## 3C-SiC, As incorporated on the C sublattice (As_C), charge +1
HSE06 results
on-site force constant of As (in any direction): 27.1 eV/Å²

## zincblende GaP, As incorporated on the P sublattice (As_P), neutral
HSE06 results
on-site force constant of As (in any direction): 13.2 eV/Å²